DFT results

crystal	space group	system	method	remark	result
WMo7N8	#10	-	r2SCAN	-	density of states within about 0.4 eV of the Fermi level 0.371 states/eV per atom
Sr2AsH	#123	Te(As) center, ε_biaxial = -1%, strain plane (001) in the ordered-cell basis, doping level 1/8	PBE	-	density of states within about 0.4 eV of the Fermi level 0.091 states/eV per atom
Ta2Se	#129	Br(Se) center, 1 out of 8	PBE+D3(BJ)	-	density of states within about 0.4 eV of the Fermi level 0.589 states/eV per atom
HfTiS2Se2	#6	neutral V(S) center (next to 2 Hf and 1 Ti), 24-site supercell	LDA	doubtful	density of states within about 0.4 eV of the Fermi level 0.373 states/eV per atom
ThSbSe	P4/nmm	neutral Se vacancy, 24-atom cell	r²SCAN+SOC	-	density of states within about 0.4 eV of the Fermi level 0.519 states/eV per atom
LaSnPb2	#123	-	AM05	doubtful	density of states within about 0.4 eV of the Fermi level 0.598 states/eV per atom
CuZnS2	#156	Ag(Cu) center, doped at 1 in 9, biaxially strained by +2% in the (0001) plane	r²SCAN+SOC	-	density of states within about 0.4 eV of the Fermi level 0.487 states/eV per atom
Ti3AlC	Pm-3m	neutral C vacancy, 40-atom cell	LDA	-	density of states within about 0.4 eV of the Fermi level 0.777 states/eV per atom
magnesium plumbide	#225	In(Mg) center, 1 out of 16	BLYP	-	density of states within about 0.4 eV of the Fermi level 0.172 states/eV per atom
LiFe2ZnAs2	#99	-	r2SCAN	-	density of states within about 0.4 eV of the Fermi level 0.542 states/eV per atom
Ni7Si4	P-6m2	Al substituting for Si (3-fold site), 8.33% Al	revPBE	doubtful: the average over energy may be far from the value at the Fermi level itself, and can even change the other way	density of states within about 0.4 eV of the Fermi level 0.516 states/eV per atom
CaTaFe4	#216	Sc(Ta) center, 1 out of 4	PBEsol	-	density of states within about 0.4 eV of the Fermi level 0.852 states/eV per atom; spin polarisation near the Fermi level -1.80 %; net spin moment of the cell 22.13 μB; largest spin moment on one atom 1.649 μB
TaNbAl6	#123	-	revPBE	-	density of states within about 0.4 eV of the Fermi level 0.156 states/eV per atom
ZrNi4Zn	#216	-	PBEsol	-	density of states within about 0.4 eV of the Fermi level 0.681 states/eV per atom
Na3Hg	I4/mmm	-	SCAN	-	density of states within about 0.4 eV of the Fermi level 0.435 states/eV per atom
TiNbO4	#119	-	PBEsol	doubtful	density of states within about 0.4 eV of the Fermi level 0.521 states/eV per atom; spin polarisation near the Fermi level 49.48 %